bare Ru(0001) versus methylated amorphous SiO$_2$ (a model of SiOCH), with 2.8 Si-CH$_3$ and 1.4 OH per nm², initial uptake of tricarbonyl(2,3-dimethylbutadiene)ruthenium after the inhibitor 3-hexyne (100 Pa; a full layer wherever it stays), precursor supplied at 10 Pa by transition-state theory on optB88-vdW//r²SCAN+rVV10 (no better than guessing on published processes) (remark: r2SCAN+rVV10 missed its lab check on sticking probabilities; first steps on ideal surfaces, not a film's selectivity; one patch of a glass that a learned potential made; the slab may have a lower form; this approach missed its lab check on selectivity; uptake on Ru(0001) is rough; uptake on SiOCH may be too low) -> log10 of the uptake rate ratio of Ru(0001) to SiOCH at 150 °C -12.1
gas-phase reaction LaCl2(OMe) → LaCl2 + OMe by a collision-limit estimate on ωB97M-V//PBE0-D3(BJ) (remark: not checked against measurements) -> upper bound on log10(k∞/s⁻¹) at 200 °C -36.8, upper bound on log10(k∞/s⁻¹) at 300 °C -27.2, upper bound on log10(k∞/s⁻¹) at 400 °C -20.5
the gas-phase ligand exchange Ir(EtCp)(chd) + Al(CH3)3 → Ir(CH3)(chd) + Al(EtCp)(CH3)2, chd: 1,3-cyclohexadiene by transition-state theory with Eckart tunneling on r²SCAN-D4//ωB97X-D3(BJ) (remark: not checked against measurements; in ωB97M-V at 300 °C it's limited by the products' separation, so only an upper bound) -> log10 of the high-pressure-limit rate constant (cm³ molecule⁻¹ s⁻¹) at 100 °C -31.3, log10 of the high-pressure-limit rate constant (cm³ molecule⁻¹ s⁻¹) at 200 °C -26.4, log10 of the high-pressure-limit rate constant (cm³ molecule⁻¹ s⁻¹) at 300 °C -23.9, log10 of the high-pressure-limit rate constant (cm³ molecule⁻¹ s⁻¹) at 400 °C -22.7
CH$_3$NH$_2$(a) → CH$_3$(a) + NH$_2$(a) on the nickel (111) surface by harmonic transition-state theory on rev-vdW-DF2 (remark: this method missed its lab check on barriers) -> log10 k$_f$(200 °C) in s⁻¹ -5.1, log10 k$_f$(300 °C) in s⁻¹ -1.9, log10 k$_f$(400 °C) in s⁻¹ 0.3, lg(k$_{rev}$/s⁻¹) at 300 °C, site-normalised, unit coverages -3.1, log10 of the reactive sticking coefficient at 300 °C -9.1
a-InGaZnO$_4$, Ga atom (bonded to 4 O; 3.12 Å from the defect) at interstitial H (charge -1; as H on metal; nearest metals In at 1.9 Å, Ga at 2.0 Å, Zn at 2.6 Å, Ga at 3.1 Å and Zn at 3.4 Å) by DFT-r2SCAN (remark: not checked against measurements; a learned potential made the glass; usually not the lowest form at this charge; without the cell's charged background, about 0.2 eV higher per unit of positive charge; with the core hole its sign may differ) -> initial-state contribution to the Ga 1s binding energy shift from the average over Ga atoms in the defect-free film -0.29 eV, initial-state ΔBE(Ga 1s) vs. the same atom without the defect -0.08 eV
polar orthorhombic Hf$_{0.5}$Zr$_{0.5}$O$_2$ (space group 29) with cation-site Al at 6.25% and compensating O vacancies on 1.56% of the O sublattice, on a (001) polar-phase template at +2% epitaxial strain, in its own energetically favored orientation, one Hf$_{15}$Zr$_{15}$Al$_2$O$_{63}$ quasirandom configuration by r²SCAN+rVV10 -> volume per cation site 33.95 Å^3, average in-plane stress (positive = tensile, negative = compressive) 5.4 GPa
5-atom W cluster on the Pt(111) surface, most stable configuration found, no reaction with the surface by RPBE (remark: the same calculation in r2SCAN+rVV10 missed its lab check; rests on an intact structure that is metastable against reacting with the surface) -> E$_b$/n relative to isolated adatoms (positive = attractive) 0.32 eV, dissociation energy for loss of one atom as an isolated adatom 0.37 eV, ΔE per atom relative to bulk metal 1.44 eV, average binding energy per atom of the supported cluster, free-atom reference (positive = bound) 6.21 eV, fragmentation energy into adsorbed clusters of 3 and 2 atoms 1.25 eV
clean tungsten (110) surface, reaction [C2H5S]* + Mo(CO)6 → [C2H5S]Mo(CO)5* + CO at a full inhibitor layer of ethanethiol (bound by EtSH → C2H5S* + ½ H2; 6.1 per nm²), less one molecule per cell,, 1.48 nm² periodic slab model by rev-vdW-DF2//r²SCAN+rVV10 (remark: not checked against measurements; other bonds change too) -> adsorbed-product state energy with respect to the isolated reactants 0.17 eV, net reaction energy with reactants and products at infinite separation 0.18 eV
SiO$_2$(101) (α-cristobalite) with a surface hydroxyl density of 4.9 nm⁻² in the form of single silanols, etch step (*O)3Si(CH3) + O(g) → (*O)3Si(CH2•) + OH(g) (O• taking H), in-plane supercell area: 1.63 nm2 by RPBE//r²SCAN+rVV10 (remark: r2SCAN+rVV10 missed its lab check on barriers; semilocal DFT tends to lower or remove radicals' barriers) -> E$_a$ from the adsorbed state 0.07 eV, transition-state energy relative to the separated reactants -0.02 eV
HBr adsorbed on bare Mo(110), coverage 0.89 per nm², intact by r²SCAN+rVV10 (remark: this method missed its lab check; at best metastable, as a reacted form is lower in r2SCAN+rVV10) -> E$_{slab}$+ads − E$_{slab}$ − E$_{ads}$,free -0.59 eV
gas-phase reaction GaH2Br → GaH2 + Br by ωB97M-V//PBE0-D3(BJ) (remark: not checked against measurements) -> bond-breaking enthalpy at 298 K 377.5 kJ mol⁻¹, Gibbs free energy of reaction at 298 K and 1 bar 341 kJ mol⁻¹, Gibbs free energy of reaction at 500 K and 1 bar 315 kJ mol⁻¹, Gibbs free energy of reaction at 700 K and 1 bar 290 kJ mol⁻¹
the reaction Ru(dmbd)(CO)3* → Ru(CO)3* + dmbd* on Ru(0001) precovered with 1.3 dmbd per nm², 1.59 nm² cell, dmbd: 2,3-dimethylbutadiene by harmonic transition-state theory on optB88-vdW//rev-vdW-DF2 (remark: the same calculation in rev-vdW-DF2 missed its lab check on clean surfaces' barriers; a ligand is bound by another atom than usual; a lower path may have been missed; only an estimate, as no saddle converged; may be too fast, as any rise to the separated fragments isn't counted) -> log10 k$_f$(200 °C) in s⁻¹ 3.2, log10 k$_f$(300 °C) in s⁻¹ 5.3, log10 k$_f$(400 °C) in s⁻¹ 6.7
amorphous In-Ga-Zn-O (In:Ga:Zn = 5:1:3), Zn atom (bonded to 3 O; to 4 O without the defect; 2.25 Å from the defect) at an O vacancy (charge 0; the missing O was bonded to 3 In; nearest metals In at 2.0 Å, Zn at 2.2 Å, In at 2.4 Å, In at 2.5 Å and In at 2.9 Å) by DFT-r2SCAN (remark: not checked against measurements; a learned potential made the glass; the structure isn't a minimum in HSE06; it may ionize in a larger cell; with the core hole its sign may differ) -> initial-state contribution to the Zn 1s binding energy shift from the average over Zn atoms in the defect-free film 0.69 eV, initial-state ΔBE(Zn 1s) vs. the same atom without the defect 0.63 eV
an O vacancy near the interface of monoclinic HfO2(001) on amorphous SiO2, 2.6 Å into the monoclinic HfO2 from interface 2, at a site bonded to 4 Hf by HISS (remark: one site in one model; the same calculation in HSE06 missed its lab check) -> trap level E$_t$(+2/+1) above E$_V$ of monoclinic HfO$_2$ 4.43 eV, trap level E$_t$(+1/0) above E$_V$ of monoclinic HfO$_2$ 4.66 eV
rhombohedral yttrium oxide fluoride, Ta$_\text{i}$ center, chemical potentials referenced to the elemental phases by rev-vdW-DF2 with HSE06 band edges (remark: a lower state may be missing; not checked against measurements) -> formation energy (E$_F$ = E$_g$/2) 4.50 eV, equilibrium charge state for a mid-gap Fermi level 2 e
gaseous NbF3, name: niobium trifluoride by ωB97M-V//ωB97X-D3(BJ) (remark: not checked against measurements; a ground state's spin is unsure) -> vertical IE 8.75 eV, ionization energy (adiabatic) 8.33 eV, vertical electron affinity EA_v 0.98 eV, adiabatic electron affinity 1.06 eV, anion VDE 1.13 eV
hydroxylated monoclinic HfO2(-111), with 2.3 terminal OH and 2.3 bridging OH per nm², band of the symmetric C-H stretch of CH3 bonded to O (3 modes per cell) at the reacting site after the step O-H* + Hf(OMe)4 → O-Hf(OMe)3* + MeOH, 1.3 nm² cell by DFT-PBEsol (remark: not checked against measurements; the product may have lower forms) -> surface-normal component of the infrared intensity per cell 130 km/mol
a-SiBCN containing 8 at.% H (Si$_{28}$B$_{24}$N$_{54}$C$_8$H$_{10}$ cell), reaction B-C + HF → B-F + H-C of one molecule with one B-C bond, at one B–C bond (1.55 Å) chosen for its low-lying transition state, where the attacked B has 2 N and 1 C neighbors and the leaving C has 3 B and 1 Si, at 93°, 99° and 105° to the bond by r²SCAN on r²SCAN+rVV10 geometries (remark: barely checked against measurements; the glass is a bond-switching model; this glass's gap and easiest reactions may be those of defects; probably about 0.2 eV too low, to judge by coupled cluster on molecules) -> transition-state energy relative to the gas-phase molecule and pristine glass 1.19 eV, activation energy relative to the molecule's lowest-energy state next to the bond 1.89 eV
amorphous In-Ga-O with In:Ga = 1:5, O atom (neighbours Ga at 1.81 Å (which has 4 O), Ga at 1.85 Å (4 O), In at 2.15 Å (5 O); 2.57 Å from the defect) at interstitial H (charge 0; as H on metal; nearest metals Ga at 2.2 Å, Ga at 2.9 Å, In at 3.1 Å, Ga at 3.3 Å and Ga at 3.3 Å) by DFT-r2SCAN (remark: a learned potential made the glass; the structure isn't a minimum in HSE06; this form is never the stable one in HSE06) -> ¹⁷O a$_{iso}$ -19.0 MHz, principal ¹⁷O HFCC (smallest in magnitude) -9.8 MHz, principal ¹⁷O HFCC (middle in magnitude) -10.2 MHz, ¹⁷O hyperfine coupling A$_{zz}$ (largest-magnitude principal value) -36.9 MHz
the gas-phase dissociation NHiPr⁻ → MeCH=NH + CH3⁻, parent molecule: isopropylaminyl radical by ωB97M-V//ωB97X-D3(BJ) (remark: not checked against measurements) -> E$_{diss}$ at 0 K 1.34 eV
AlHI$_2$* → AlHI* + I* step on the Al-terminated γ-TiAl(110) slab by rev-vdW-DF2 (remark: this method puts whole depositions too far uphill) -> reaction energy with each species adsorbed separately 0.21 eV
NiAs-type NiBi (space group P63/mmc) by RPBE + Boltzmann transport (remark: the same calculation in r2SCAN missed its lab check) -> a-axis phonon-limited resistivity at 373 K 12.8 μΩ·cm, ρ$_{ph}$ along the c axis at 373 K 18.8 μΩ·cm, average electrical resistivity over crystal directions at 373 K, phonon scattering only 14.3 μΩ·cm
amorphous In-Ga-Zn-O (In:Ga:Zn = 1:4:1), O atom (neighbours Ga at 1.91 Å (which has 4 O), Zn at 1.99 Å (5 O), Ga at 2.02 Å (5 O), Zn at 2.14 Å (4 O); 2.33 Å from the defect) at an O vacancy holding two H (charge +1; as two H on metals; the missing O was bonded to 3 Ga and 1 Zn; nearest metals Ga at 1.8 Å, Ga at 2.0 Å, Ga at 2.4 Å, Zn at 2.5 Å and Ga at 3.5 Å) by LAK on r²SCAN geometries (remark: a learned potential made the glass; the structure isn't a minimum in HSE06; this form is never the stable one in HSE06) -> ¹⁷O a$_{iso}$ -57.6 MHz, principal ¹⁷O HFCC (smallest in magnitude) -37.9 MHz, principal ¹⁷O HFCC (middle in magnitude) -38.0 MHz, ¹⁷O hyperfine coupling A$_{zz}$ (largest-magnitude principal value) -96.8 MHz
gaseous RuH2F⁻, triplet, anion of: fluorodihydridoruthenium by ωB97X-D3(BJ) -> central atom–ligand distance d(Ru–H) 1.605 Å, Ru-F internuclear distance 2.024 Å, smallest F–Ru–H bond angle 144 degrees, largest F–Ru–H bond angle 145 degrees, angle between two Ru–H bonds 71 degrees